2D α-In2Se3-like AlInSSe2 with the bottom-to-top atomic sequence Se-Al-S-In-Se (the polar form is the one with its fourfold metal below, in a form with sixfold metals and the middle anion centred (AbCaB), on its own relaxed lattice) was studied in r²SCAN+rVV10 (remark: not checked against measurements), where its energy relative to the polar phase equals 447.00 meV per 5-atom cell.
α-In2Se3-type monolayer Ga2SSe2 (S-Ga-Se-Ga-Se, bottom to top) (the polar form is the one with its fourfold metal below, in a form that is polar, but stacked as AbBaC, on the polar form's lattice) was studied in r²SCAN+rVV10 (remark: not checked against measurements), where its energy relative to the polar phase equals 2.40 meV per 5-atom cell.
Within r²SCAN, 1L-Ga2Te3 (α-In2Se3 type) (in a form that is polar, but stacked as AbBaC, on the polar form's lattice) (remark: not checked against measurements; the gap closes away from the polar form, so it's sensitive to the k-mesh; the polar form is unstable) is found to have an energy relative to the polar phase of 12.03 meV per 5-atom cell.
Within DFT-LDA, α-In2Se3-type AlInTe3 QL, atomic order Te-Al-Te-In-Te (bottom first) (the polar form is the one with its fourfold metal below, in the reversed form with its fourfold metal above, on the polar form's lattice) (remark: not checked against measurements; the gap closes away from the polar form, so it's sensitive to the k-mesh) is found to have an energy relative to the polar phase of -65.70 meV per 5-atom cell.